Calculated properties

monoclinic Bi3ScTa12O36 in Cm | r²SCANh | enthalpy of formation: -2.9 eV per atom
trigonal CsLu3Cu2Te6 in P-3m1 | r²SCAN+rVV10 | enthalpy of formation: -1.1 eV per atom
tetragonal Cu2BeGeSe4 in I-4 | HSE06+D3 | enthalpy of formation: -0.5 eV per atom
monoclinic AsS2 in P21 | r²SCAN+rVV10 | enthalpy of formation: -0.1 eV per atom
orthorhombic RbAsO2 in Pbcm | r2SCAN | enthalpy of formation: -1.6 eV per atom
tetragonal Be2SnGeP4 in I-4 | r2SCAN | enthalpy of formation: -0.3 eV per atom
YTa3N6 in P21/m | r²SCANh | enthalpy of formation: -1.4 eV per atom
triclinic PbMg8Hg3Se12 in P1 | HSEsol | enthalpy of formation: -1.0 eV per atom
monoclinic Ag2VO2(PO4) in C2/m | HSE06 | enthalpy of formation: -1.7 eV per atom
Cu8Mn7PdO16 in P-1 | r²SCAN+U | enthalpy of formation: -1.4 eV per atom
orthorhombic TbNiGe2 in Cmcm | PBEsol | enthalpy of formation: -0.8 eV per atom
tetragonal NaSr9Fe5Mo5O30 in I-4 | r²SCAN+U | enthalpy of formation: -2.5 eV per atom